Simulation summary

We ran PBEsol ΔSCF on HSE06 geometries on a Ge atom (bonded to 4 Si at 2.39 to 2.54 Å; 2.3 Å from the defect's centre; 0.5 Å into the Si0.75Ge0.25 from the interface) at a Ge vacancy (charge -1; spin moment 1 μB; 2.1 Å into the Si0.75Ge0.25 from the interface) in a stack of SiO2 on Si0.75Ge0.25(001) strained to Si (remark: atoms' shifts narrowly missed their lab check; one small model of the interface; the alloy is an ordered stand-in) and found that its initial-state term of ΔEB(Ge 2p) relative to the same atom in the defect-free model is -0.55 eV and its final-state contribution to the Ge 2p core-level shift relative to the same atom without the defect is 0.04 eV.